Calculated properties

Calculations on a surface Hf atom (bonded to 6 O, and to Cl of the adsorbate; 3.1 Å below the adsorbate-free surface's top heavy atom) beside intact adsorbed SiCl4 on amorphous HfO2 with 6.7 OH per nm² (coverage 0.84 per nm²) with HSE06 ΔSCF on r²SCAN+rVV10 geometries (remark: its lab check passed, but had no case like this; one small patch, and a learned potential made the glass; at best metastable, as a reacted form is lower; less sure for a transition metal in a compound) yield a Hf 4f7/2 BE shift from the substrate signal of 0.60 eV.